Formula, Symmetry, Theory, Result
NaLiCeSe₃, "P2₁/m, #11", r2SCAN+rVV10, Li–Se nearest-neighbor distance 2.70 angstrom; Ce–Se nearest-neighbor distance 2.72 angstrom; Na–Se nearest-neighbor distance 2.92 angstrom
LiPdAl₂, "Fm3̄m, #225", DFT-r2SCAN, Li–Al nearest-neighbor distance 2.63 angstrom; Pd–Al nearest-neighbor distance 2.63 angstrom
Hf₄RhGa, "I422, #97", DFT-r2SCAN, Rh–Ga nearest-neighbor distance 2.65 angstrom; Hf–Rh nearest-neighbor distance 2.81 angstrom
Ta₃B₂S, "P6₃/mmc, #194", DFT-r2SCAN, Ta–B nearest-neighbor distance 2.22 angstrom; Ta–S nearest-neighbor distance 2.61 angstrom
Ti₂Rh₂In, "P4/mbm, #127", DFT-r2SCAN, Ti–Rh nearest-neighbor distance 2.61 angstrom; Rh–In nearest-neighbor distance 2.88 angstrom
Y₁₂Co₆Au, "Im3̄, #204", DFT-r2SCAN, shortest Co–Co distance 2.16 angstrom; Y–Co nearest-neighbor distance 2.71 angstrom; Y–Au nearest-neighbor distance 3.44 angstrom
C₂₂H₄₂Si₂, "P1̄, #2", r2SCAN+rVV10, C–H nearest-neighbor distance 1.09 angstrom; shortest C–C distance 1.22 angstrom; Si–C nearest-neighbor distance 1.84 angstrom
K₃La₂AcTe₆, "C2/m, #12", r2SCAN+rVV10, La–Te nearest-neighbor distance 3.25 angstrom; Ac–Te nearest-neighbor distance 3.32 angstrom; K–Te nearest-neighbor distance 3.49 angstrom